Simulation summary

1. AuAg9In2 (space group P4/mmm), neutral Au-on-In antisite, 24-atom cell: vdW-DF (remark: doubtful) density of states within about 0.4 eV of the Fermi level 0.285 states/eV per atom
2. ordered PbGe2.5Si2.5 (space group P3m1), neutral Si vacancy (V(Si)) (site 3 of 5), 36-atom supercell: DFT (PBEsol) density of states within about 0.4 eV of the Fermi level 0.242 states/eV per atom
3. AlAsGaN (space group Pmm2): DFT (PBE) density of states within about 0.4 eV of the Fermi level 0.142 states/eV per atom
4. cubic BaMoO3, neutral Mo vacancy (V(Mo)), 40-atom supercell: DFT (PBEsol) (remark: doubtful) density of states within about 0.4 eV of the Fermi level 0.347 states/eV per atom
5. Co6Cu6P7Zr2 (space group Pm), substitutional C on the P site (C(P)) (site 6 of 7), 14.3% C substitution: DFT-LDA density of states within about 0.4 eV of the Fermi level 0.542 states/eV per atom, net spin moment of the cell 0.000 μB, largest spin moment on one atom 0.000 μB
6. LaIr3B2 (space group P6/mmm): vdW-DF density of states within about 0.4 eV of the Fermi level 0.397 states/eV per atom
7. IrRu5 (space group P-6m2): WC density of states within about 0.4 eV of the Fermi level 0.830 states/eV per atom
8. AgHg3Li12 (space group Pm-3m): DFT (PBE) density of states within about 0.4 eV of the Fermi level 0.427 states/eV per atom
9. CSi6Sn (space group R3m): optB86b-vdW density of states within about 0.4 eV of the Fermi level 0.140 states/eV per atom
10. ScInNb2S4Se4 (space group Cm): PBE+D3(BJ) density of states within about 0.4 eV of the Fermi level 0.255 states/eV per atom, energy of mixing from InNbS2Se2 and ScNbS2Se2 in the Pm structure 7.457 meV/atom
11. orthorhombic NiGe (space group Pnma), (010) surface, 7.0 Å film: DFT (r2SCAN) density of states within about 0.4 eV of the Fermi level 0.519 states/eV per atom
12. HfN3TiZr (space group P3m1), neutral Hf vacancy (V(Hf)), 24-atom supercell: DFT (PBE) density of states within about 0.4 eV of the Fermi level 0.325 states/eV per atom